formula & space group & functional & r2SCAN-calculated gap in the absence of spin-orbit effects [eV] \\
\hline
BaPa2O6 & #164 & r2SCAN & 3.55 \\
NaLiTeSe3 & P21/m & r2SCAN & 0.88 \\
Ba3YScS6 & #167 & r2SCAN & 2.40 \\
C14H8Br2O2 & #18 & r2SCAN & 2.35 \\